ordered Hg0.25Zn0.75Se0.25Te0.75 [Amm2, orthorhombic] by PET-MAD-S 1.6 (machine-learned potential) -> formation energy from the elements -0.5 eV per atom
Li2HfP2 [P-3m1] by DFT (r2SCAN) -> formation energy from the elements -1.1 eV per atom
Ba3BiCa3H3Sb2 [R32, rhombohedral] by DFT (PBEsol) -> formation energy from the elements -0.8 eV per atom
Mo2O2Br7Cl [P1] by HSE06+D3(BJ) -> formation energy from the elements -1.0 eV per atom